At the r2SCAN+rVV10 on rescaled rev-vdW-DF2 geometries level, one Ti-for-Si substitution 4.2 Å deep in TaSi$_{2}$(10-12) with Si termination (remark: the same calculation in rev-vdW-DF2 missed its lab check on pure metals) shows an E$_{f}$(Ti_Si) with respect to solid Ti and Si of 0.94 eV.
At the rev-vdW-DF2 level, Mg in place of one Co atom 4.3 Å below the Co/Si-terminated CoSi(100) surface (remark: this method missed its lab check on pure metals; the clean slab may be magnetic) shows an energy to replace one cobalt atom with magnesium, using solid magnesium and ferromagnetic solid cobalt as reservoirs of 2.23 eV.
According to r2SCAN+rVV10 on rescaled rev-vdW-DF2 geometries, one antimony atom incorporated on the tungsten sublattice of tetragonal WSi$_{2}$ at 5.1 Å below the silicon-terminated (112) face (remark: the same calculation in rev-vdW-DF2 missed its lab check on pure metals) has a substitutional impurity formation energy (μ_Sb set by gaseous SbH$_{3}$ minus 3/2 H$_{2}$, μ_W by bulk solid W) of 4.35 eV.
According to rev-vdW-DF2, substitutional Mo at a lattice site 3.9 Å below the stepped Ru(10-15) surface (remark: this method missed its lab check on pure metals) has an E$_{f}$(Mo_Ru) with respect to solid Mo and Ru of -0.36 eV.
At the rev-vdW-DF2 level, one Ru atom filling a monovacancy 4.1 Å beneath the Cu(111) surface (remark: this method missed its lab check on pure metals) shows an E$_{f}$(Ru_Cu) with respect to solid Ru and Cu of 0.98 eV.
According to rev-vdW-DF2, one Ta-for-Si substitution 0.4 Å deep in NbSi$_{2}$(10-12) with Si termination (remark: this method missed its lab check on pure metals) has an E$_{f}$(Ta_Si) with respect to solid Ta and Si of 2.04 eV and an impurity segregation energy, E(this site) − E(same site type 4.1 Å deep) of 0.23 eV.
According to BEEF-vdW on rescaled rev-vdW-DF2 geometries, Rh_Ni in NiAl(110) (Al/Ni-terminated, site depth 0.2 Å) (remark: the same calculation in rev-vdW-DF2 missed its lab check on pure metals) has an energy to replace one nickel atom with rhodium, using solid rhodium and ferromagnetic solid nickel as reservoirs of -0.75 eV and an impurity segregation energy, E(this site) − E(same site type 4.2 Å deep) of -0.12 eV.
According to r2SCAN+rVV10 on rescaled rev-vdW-DF2 geometries, one In atom filling a single Co vacancy 0.7 Å beneath the Si-terminated (111) facet of CoSi$_{2}$ (In moves off-site on relaxation) (remark: the same calculation in rev-vdW-DF2 missed its lab check on pure metals; the thin clean slab is slightly more stable with its upper planes slid) has a ΔE for host + InH$_{3}$(g) → host with In replacing one Co + 3/2 H$_{2}$(g) + Co(s, ferromagnetic) of -0.84 eV.
According to RPBE on rescaled rev-vdW-DF2 geometries, one Sn atom filling a monovacancy 1.8 Å beneath the Rh(100) surface (remark: the same calculation in rev-vdW-DF2 missed its lab check on pure metals) has an energy to substitute tin for rhodium, with solid α-tin and solid rhodium as reservoirs of -0.57 eV and an impurity segregation energy, E(this site) − E(same site type 3.7 Å deep) of -0.11 eV.
According to RPBE on rescaled rev-vdW-DF2 geometries, one Ti atom filling a single Ni vacancy 0.7 Å beneath the Si-terminated (111) facet of NiSi$_{2}$ (remark: the same calculation in rev-vdW-DF2 missed its lab check on pure metals) has an energy to replace one nickel atom with titanium, using solid titanium and ferromagnetic solid nickel as reservoirs of 1.09 eV.
At the BEEF-vdW on rescaled rev-vdW-DF2 geometries level, Zn_Mo defect 2.4 Å beneath the Si-terminated hexagonal MoSi$_{2}$(10-11) surface (remark: the same calculation in rev-vdW-DF2 missed its lab check on pure metals; metastable, as a structure with a displaced host atom lies lower) shows an E$_{f}$(Zn_Mo) with respect to solid Zn and Mo of 2.87 eV and an impurity segregation energy, E(this site) − E(same site type 4.6 Å deep) of -0.59 eV.
At the RPBE on rescaled rev-vdW-DF2 geometries level, one C-for-Sc substitution 4.8 Å deep in ScSi(010) with Sc termination (axes c < a < b, C relaxes off the site) (remark: the same calculation in rev-vdW-DF2 missed its lab check on pure metals; run without spin, though it may be magnetic; metastable, as the impurity lies lower away from the site) shows a ΔE$_{f}$(C_Sc) vs. CH$_{4}$(g) − 2 H$_{2}$(g) and solid Sc of 6.16 eV.
At the BEEF-vdW on rescaled rev-vdW-DF2 geometries level, As_Al in RuAl(110) (Al/Ru-terminated, site depth 2.1 Å) (remark: the same calculation in rev-vdW-DF2 missed its lab check on pure metals) shows a substitutional impurity formation energy (μ_As set by gaseous AsH$_{3}$ minus 3/2 H$_{2}$, μ_Al by bulk solid Al) of 0.04 eV and an impurity segregation energy, E(this site) − E(same site type 4.2 Å deep) of 0.06 eV.
At the BEEF-vdW on rescaled rev-vdW-DF2 geometries level, a single Zn-for-Ti substitution 1.8 Å under the terminating Si plane of C54 TiSi$_{2}$(111) (lattice constants ordered a < b < c, zinc displaced from the site upon relaxation) (remark: the same calculation in rev-vdW-DF2 missed its lab check on pure metals; the clean surface is partly reconstructed) shows an E$_{f}$(Zn_Ti) with respect to solid Zn and Ti of 2.50 eV and an impurity segregation energy, E(this site) − E(same site type 4.7 Å deep) of -0.94 eV.
According to r2SCAN+rVV10 on rescaled rev-vdW-DF2 geometries, one Si dopant at a first-layer Ir lattice site of the Ir(100) slab (remark: the same calculation in rev-vdW-DF2 missed its lab check on pure metals; the real surface reconstructs, unlike this one) has an E$_{f}$(Si_Ir) with respect to solid Si and Ir of -1.28 eV and an impurity segregation energy, E(this site) − E(same site type 3.8 Å deep) of -1.04 eV.
At the RPBE on r2SCAN geometries level, W_Pd in a-Pd$_{80}$Si$_{20}$ (site-averaged) (remark: not checked against measurements; a learned potential made the glass) shows a substitution energy relative to bulk W and bulk Pd of 1.54 eV.
At the r2SCAN+rVV10 on rescaled rev-vdW-DF2 geometries level, In_Co in CoAl(110) (Al/Co-terminated, site depth 0.2 Å) (In moves off-site on relaxation) (remark: the same calculation in rev-vdW-DF2 missed its lab check on pure metals; the slab may have a lower magnetic state) shows a ΔE for host + InH$_{3}$(g) → host with In replacing one Co + 3/2 H$_{2}$(g) + Co(s, ferromagnetic) of -2.28 eV and an impurity segregation energy, E(this site) − E(same site type 4.1 Å deep) of -3.97 eV.
According to BEEF-vdW on rescaled rev-vdW-DF2 geometries, C-substituted Al$_{3}$Sc(111) (one Al replaced in the terminating Al/Sc plane) (C moves off-site on relaxation) (remark: the same calculation in rev-vdW-DF2 missed its lab check on pure metals; run without spin, though it may be magnetic) has a ΔE$_{f}$(C_Al) vs. CH$_{4}$(g) − 2 H$_{2}$(g) and solid Al of 2.75 eV and an impurity segregation energy, E(this site) − E(same site type 4.9 Å deep) of -0.75 eV.
According to r2SCAN+rVV10 on rescaled rev-vdW-DF2 geometries, one Al atom filling a monovacancy 2.3 Å beneath the Pd(111) surface (remark: the same calculation in rev-vdW-DF2 missed its lab check on pure metals) has an E$_{f}$(Al_Pd) with respect to solid Al and Pd of -3.06 eV and an impurity segregation energy, E(this site) − E(same site type 4.5 Å deep) of -0.15 eV.
According to rev-vdW-DF2, Al in place of one Si atom 5.3 Å below the Si-terminated ZrSi2(021) surface (axes c < a < b) (remark: this method missed its lab check on pure metals) has an E$_{f}$(Al_Si) with respect to solid Al and Si of 0.30 eV.
According to r2SCAN+rVV10 on rescaled rev-vdW-DF2 geometries, C in place of one N atom 4.8 Å below the N-terminated ε-TaN(10-11) surface (remark: the same calculation in rev-vdW-DF2 missed its lab check on pure metals; run without spin, though it may be magnetic) has a substitution energy (C taken from gaseous CH4 minus 2 H2, N returned to gaseous NH3 minus 3/2 H2) of 1.96 eV.
At the rev-vdW-DF2 level, one In atom filling a single Pt vacancy 1.0 Å beneath the Si-terminated (011) facet of PtSi (indexed with b < a < c, In off-site after relaxation) (remark: this method missed its lab check on pure metals) shows a substitutional impurity formation energy (μ_In set by gaseous InH$_{3}$ minus 3/2 H$_{2}$, μ_Pt by bulk solid Pt) of -1.00 eV.
According to BEEF-vdW on rescaled rev-vdW-DF2 geometries, Mo in place of one Ti atom 4.2 Å below the TiN(100) surface (remark: the same calculation in rev-vdW-DF2 missed its lab check on pure metals) has an E$_{f}$(Mo_Ti) with respect to solid Mo and Ti of 3.12 eV.
At the BEEF-vdW on rescaled rev-vdW-DF2 geometries level, N filling a single Rh vacancy 0.8 Å beneath the MnP-type RhSi(011) surface with Si termination (indexed with b < a < c, N off-site after relaxation) (remark: the same calculation in rev-vdW-DF2 missed its lab check on pure metals) shows a substitutional impurity formation energy (μ_N set by gaseous NH$_{3}$ minus 3/2 H$_{2}$, μ_Rh by bulk solid Rh) of 3.15 eV and an impurity segregation energy, E(this site) − E(same site type 3.3 Å deep) of -0.37 eV.